At the DFT code (r2SCAN) level, Y3Si5 on silicon with a substrate doping of 3 × 10²⁰ cm⁻³ shows an n-type Schottky barrier height of 0.0840 eV, a depth of the electron chemical potential in the slab's own bands of 0.00 eV, a log₁₀(n-type contact resistivity ρc) of -9.34 Ω cm² and a log₁₀(p-type contact resistivity ρc) of -8.22 Ω cm².

According to DFT (r2SCAN), phenacite-type LiZnVO4 has a computed VBM–CBM gap of 3.8 eV.

At the RPBE against the same structure level, Ba(OH)2 in C2 (compare: structure) shows a DFT-RPBE total energy minus that of the lower structure reported for this attempt of -23 meV per atom.

According to DFT (r2SCAN), CuAl2-type Mo2B has a heat of formation of -0.3 eV per atom. When it is measured, the formation enthalpy is -25.5 kcal/mol, or -0.369 eV/atom (298 K).

According to our DFT code (PBE-D4), STF-type SiO2 (309 K, 1.5 bar) (10% SF6, bal. N2, swing to P_low = 0.02 bar) has a fraction released of 0.683 %.

According to VASP (PBEsol), WS2 doped to 10^19.47 cm⁻³ with tantalum and grown at 650 °C with the anion chemical potential a fraction 0.6 of the way from the anion-poor to the anion-rich limit has a log10 of the hole concentration in cm⁻³ of 18.95, an acceptor binding energy of 0.110 eV, a solid solubility as log10(atoms/cm³) of 20.71 and a thermodynamic supersaturation of -0.644 eV.

According to r2SCAN+rVV10, Cu2ZnSiSe4 in Pnma has a cell volume per atom of 21 Å^3/atom.

According to DFT (r2SCAN), Li2TeO4 in P2/c has a heat of formation of -1.6 eV per atom.

According to r2SCAN+rVV10, the (1 1 1) facet of LiMgPdSb in F-43m has a specific surface energy of 0.8 J/m2.

At the DFT (r2SCAN) level, Ni3Si in Pm-3m shows a heat of formation of -0.4 eV per atom. Measurements on it find a formation enthalpy of -35.5 kcal/mol (β', cubic).

According to DFT (r2SCAN), Sm2PaPO4 in R-3m has a heat of formation of -3.4 eV per atom.

At the RPBE level, the (0 1 0) facet of MoNiB in Cmcm shows a DFT (RPBE) adsorption energy for C* of 1.63 eV, a DFT (RPBE) adsorption energy for O* of -0.30 eV and a DFT-RPBE ΔΔE_ads(C − O) of 1.93 eV.

At the DFT (r2SCAN) level, the (1 1 0) facet of SrLu11Ir12 in Cmmm shows a work function φ of 3.0 eV.

According to rev-vdW-DF2, GaTeI in Pmn2_1 has a cell volume per atom of 35 Å^3/atom.

According to PET-MAD corrected by r2SCAN, by classical dynamics, Sr5Ni3Ga2O14 in C2 (element: O, temperature: 1200, vacancies: 2) has a log10 of the O tracer diffusion coefficient (or its upper bound) at 1200 K with 2% O vacancies, from MD with a DFT-corrected potential of -5.89 cm²/s, a log10 partial ionic conductivity of oxygen at 1200 K with 2% of O sites unoccupied (DFT-corrected force-field MD, value or upper bound) of -0.17 S/cm and an activation energy of oxygen self-diffusion with 2% vacancies on the oxygen sublattice from molecular dynamics with a DFT-corrected interatomic potential of 0.23 eV.

According to DFT (r2SCAN), KBiTe2 in R-3m has a heat of formation of -0.7 eV per atom.